Crystal  Symmetry  System  Functional  Remark  Result
Sc2TeS2  Immm, orthorhombic  -  HSE06 with spin–orbit coupling  -  intrinsic σ/τ along the a axis at 900 K 0.0014 ×10¹⁸ per Ω m s; σb/τ (undoped, 900 K) 0.00051 ×10¹⁸ per Ω m s; intrinsic c-axis conductivity normalised by the relaxation time τ at 900 K 0.00074 ×10¹⁸ per Ω m s
half-Heusler HfNiSn  -  -  r2SCAN meta-GGA  without LO-TO splitting  ω_max(Γ) 228 1/cm
LaYZn2As2O2  P4mm, tetragonal  -  r2SCAN meta-GGA  -  shortest Y–O distance 2.25 angstrom; shortest La–O distance 2.38 angstrom; shortest Zn–As distance 2.54 angstrom
La3AuSiSe7  P63  -  r²SCAN+rVV10 and r²SCAN  -  largest longitudinal piezoelectric stress constant 0.37 C/m2; max. longitudinal piezo coefficient d 7.5 pC/N; maximum shear piezoelectric coefficient d 11.4 pC/N; magnitude of the hydrostatic piezoelectric coefficient dh 2.5 pC/N; maximum longitudinal piezoelectric voltage coefficient g33* 52.9 mV m/N; max. coupling kt² 1.0 %
Sr5As3F  I4/mcm  -  r²SCAN+rVV10 and r²SCAN  -  ⟨ħω_LO⟩ 20 meV
ordered In0.125Ga0.875Sb  F-43m, cubic  valence-band holes  r²SCAN with spin–orbit coupling  The undoped crystal's own electrons and holes change the coefficient by 10 μV/K or more up to 10¹⁸ per cm³ at 300 K, up to 10¹⁹ at 600 K and up to 10¹⁹ at 900 K, and the second set's often at heavier doping and lower temperature too. Those values, of which some even have their sign reversed, hang on the gap, and on giving electrons and holes the same relaxation time. r2SCAN usually makes a gap too narrow. HSE06 gives these bands a gap of 0.42 eV  S at carrier concentration 1e+18 cm⁻³ and T = 300 K 178 μV/K; S at carrier concentration 1e+19 cm⁻³ and T = 300 K 196 μV/K; S at carrier concentration 1e+20 cm⁻³ and T = 300 K 67 μV/K
Cu3MoS4  P-43m, cubic  -  r2SCAN meta-GGA  -  single-axis rms displacement u_rms (Cu, 298 K) 0.130 angstrom; single-axis rms displacement u_rms (Mo, 298 K) 0.090 angstrom; single-axis rms displacement u_rms (S, 298 K) 0.107 angstrom
TaVO5  Pnma, orthorhombic  valence-band holes  HSE06 with spin–orbit coupling  -  S at carrier concentration 1e+18 cm⁻³ and T = 300 K 689 μV/K; S at carrier concentration 1e+19 cm⁻³ and T = 300 K 490 μV/K; S at carrier concentration 1e+20 cm⁻³ and T = 300 K 293 μV/K; S at carrier concentration 1e+21 cm⁻³ and T = 300 K 104 μV/K
A15 Cr3Ge  -  -  r2SCAN meta-GGA  -  largest phonon frequency in the Brillouin zone 302 1/cm; first moment of the normalized phonon density of states 214 1/cm; first-moment Debye temperature 411 K; largest phonon band gap 0 1/cm; zero-point energy (ZPE) 39.9 meV per atom; specific heat cv at 298 K 0.398 J g⁻¹ K⁻¹
NaCd4P3  R-3m, rhombohedral  -  HSE06 with spin–orbit coupling  -  intrinsic σ/τ at 600 K 0.0058 ×10¹⁸ per Ω m s; intrinsic σ/τ at 900 K 0.090 ×10¹⁸ per Ω m s
Bi2PdO4  P4/ncc, tetragonal  valence-band holes  HSE06 with spin–orbit coupling  -  maximum power factor per unit relaxation time (PF/τ) at 300 K 31 ×10¹⁰ W/(m K² s); maximum power factor per unit relaxation time (PF/τ) at 600 K 46 ×10¹⁰ W/(m K² s); maximum power factor per unit relaxation time (PF/τ) at 900 K 55 ×10¹⁰ W/(m K² s)
CaCoN  P42/mmc, tetragonal  300 K  r2SCAN meta-GGA  -  median group velocity vg of the heat carriers in the most thermally resistive direction 2.1 km s⁻¹; median phonon lifetime (heat-carrying modes, minimum-κ direction) 17 ps
InTeBr  P21/c  at 300 K  r²SCAN+rVV10  -  phonon thermal conductivity along the a axis 0.46 W/m-K; lattice thermal conductivity along the b axis 0.85 W/m-K; κL,c 0.87 W/m-K
K3BaCu7S6  C2/m  -  r²SCAN with spin–orbit coupling  The undoped crystal's own electrons and holes change the coefficient by 10 μV/K or more up to 10¹⁸ per cm³ at 300 K, up to 10¹⁹ at 600 K and up to 10²⁰ at 900 K, and the second set's often at heavier doping and lower temperature too. Those values, of which some even have their sign reversed, hang on the gap, and on giving electrons and holes the same relaxation time. r2SCAN usually makes a gap too narrow. HSE06 gives these bands a gap of 1.12 eV  intrinsic thermopower at 300 K -222 μV/K; intrinsic thermopower at 600 K -134 μV/K; intrinsic thermopower at 900 K -106 μV/K
Sr2Mn2O4Se  Pnma  -  r2SCAN meta-GGA  -  largest phonon frequency in the Brillouin zone 664 1/cm; first moment of the normalized phonon density of states 293 1/cm; first-moment Debye temperature 563 K; largest phonon band gap 24 1/cm; zero-point energy (ZPE) 54.6 meV per atom; specific heat cv at 298 K 0.429 J g⁻¹ K⁻¹
CuGa(SO4)2  C2/m, monoclinic  mobile electrons  r²SCAN with spin–orbit coupling  -  S at carrier concentration 1e+18 cm⁻³ and T = 300 K -419 μV/K; S at carrier concentration 1e+19 cm⁻³ and T = 300 K -227 μV/K; S at carrier concentration 1e+20 cm⁻³ and T = 300 K -76 μV/K
HfNiP  Pnma, orthorhombic  -  r2SCAN meta-GGA  -  density of states at the Fermi energy including spin-orbit interaction 0.44 per eV per atom; cohesive energy with SOC 5.77 eV/atom
Ag2HgGeTe2Se2  C2  electrons  r²SCAN with spin–orbit coupling  The undoped crystal's own electrons and holes change the coefficient by 10 μV/K or more up to 10¹⁸ per cm³ at 600 K and up to 10¹⁹ at 900 K, and the second set's often at heavier doping and lower temperature too. Those values hang on the gap, and on giving electrons and holes the same relaxation time. r2SCAN usually makes a gap too narrow. HSE06 gives these bands a gap of 0.46 eV  S at carrier concentration 1e+18 cm⁻³ and T = 900 K -127 μV/K; S at carrier concentration 1e+19 cm⁻³ and T = 900 K -174 μV/K; S at carrier concentration 1e+20 cm⁻³ and T = 900 K -161 μV/K
CaYAsSe  R3m, rhombohedral  -  r²SCAN and r²SCAN+rVV10  -  largest electro-optic tensor element rij 1.83 pm/V; largest product of the cubed refractive index and the Pockels coefficient 46.4 pm/V; maximum n³r/ε with ε along the applied field 2.86 pm/V
gamma-Sr2GeSe4  -  -  r²SCAN+rVV10  -  avg. on-site spring constant k of Sr 66 N/m; avg. on-site spring constant k of Ge 219 N/m; avg. on-site spring constant k of Se 103 N/m
CF-type CaAl2O4  -  600 K  r2SCAN meta-GGA  -  median MFP of heat-carrying phonons 6.7 nm; v_median of heat-carrying phonons 4.8 km s⁻¹; median phonon scattering time for heat-carrying modes 1.4 ps
CdZnTeSe  R3m  -  r²SCAN+rVV10  -  rms displacement of Cd along c at 298 K 0.137 angstrom; √⟨u_⊥c²⟩ of Cd at 298 K 0.143 angstrom; rms displacement of Zn along c at 298 K 0.131 angstrom; √⟨u_⊥c²⟩ of Zn at 298 K 0.129 angstrom; rms displacement of Te along c at 298 K 0.115 angstrom; √⟨u_⊥c²⟩ of Te at 298 K 0.111 angstrom
scheelite-type NaIO4  -  300 K  r2SCAN meta-GGA  -  cubic anharmonicity of the forces at classical thermal amplitudes as a percentage of the harmonic term 17; percentage share of four-phonon interactions in the scattering of heat-conducting phonons 12; percentage contribution of tunneling to thermal conductivity 21
K2W2O7  P21/c  -  r2SCAN meta-GGA  -  ε(0) 16.8